First-principles data

With r2SCAN+rVV10, we obtain for KPbTbBr6 (P-31c) a conduction-band effective mass of 4.40 mₑ.